First-principles data

Compound	Symmetry	Theory	Result
BaCaPt2As2	P-3m1	DFT-r2SCAN	mean Bader charge on barium atoms 1.33 e; mean Bader charge on calcium atoms 1.48 e; mean Bader charge on platinum atoms -0.93 e; mean Bader charge on arsenic atoms -0.48 e
C10H22N2O	C2/c	r2SCAN+rVV10	mean Bader charge on carbon atoms 0.15 e; mean Bader charge on hydrogen atoms 0.09 e; mean Bader charge on oxygen atoms -1.28 e; mean Bader charge on nitrogen atoms -1.12 e
Cs2OsCl6	Fm-3m	r2SCAN+rVV10	mean Bader charge on cesium atoms 0.87 e; mean Bader charge on osmium atoms 1.52 e; mean Bader charge on chlorine atoms -0.54 e
chalcopyrite ZnSnSb2	-	r2SCAN+rVV10	mean Bader charge on zinc atoms 0.32 e; mean Bader charge on tin atoms 0.36 e; mean Bader charge on antimony atoms -0.34 e
Mg2Ge	P4/nmm	DFT-r2SCAN	mean Bader charge on magnesium atoms 1.52 e; mean Bader charge on germanium atoms -3.05 e
ordered Mg0.8Zn0.2Pd3	P4/mmm	DFT-r2SCAN	mean Bader charge on magnesium atoms 1.62 e; mean Bader charge on palladium atoms -0.47 e; mean Bader charge on zinc atoms 0.58 e
Zr2FeSb	P21/m	DFT-r2SCAN	mean Bader charge on zirconium atoms 1.33 e; mean Bader charge on iron atoms -1.25 e; mean Bader charge on antimony atoms -1.41 e
Pt6ZnAl	P4/mmm	DFT-r2SCAN	mean Bader charge on platinum atoms -0.50 e; mean Bader charge on zinc atoms 0.79 e; mean Bader charge on aluminum atoms 2.21 e
C18H18N4O10S2	P-1	r2SCAN+rVV10	mean Bader charge on carbon atoms 0.04 e; mean Bader charge on hydrogen atoms 0.25 e; mean Bader charge on oxygen atoms -1.04 e; mean Bader charge on nitrogen atoms -0.41 e; mean Bader charge on sulfur atoms 3.42 e
ScMg2Au	F-43m	DFT-r2SCAN	mean Bader charge on scandium atoms 1.38 e; mean Bader charge on magnesium atoms 1.27 e; mean Bader charge on gold atoms -3.93 e
Mg11Rh4In9	Cmmm	DFT-r2SCAN	mean Bader charge on magnesium atoms 1.53 e; mean Bader charge on rhodium atoms -1.99 e; mean Bader charge on indium atoms -0.98 e
Sr5Al4	C2/m	DFT-r2SCAN	mean Bader charge on strontium atoms 1.24 e; mean Bader charge on aluminum atoms -1.55 e